Simulation summary

r²SCAN+rVV10 run on Sb2AsS2 (C2/m) finished: elastic stiffness constant C46 = -1.8 GPa
r²SCAN run on InScSr (P4/nmm) finished: elastic stiffness constant C11 = 75.0 GPa, elastic stiffness constant C12 = 6.0 GPa, elastic stiffness constant C13 = 27.5 GPa, elastic stiffness constant C33 = 56.6 GPa, elastic stiffness constant C44 = 18.6 GPa, elastic stiffness constant C66 = 27.7 GPa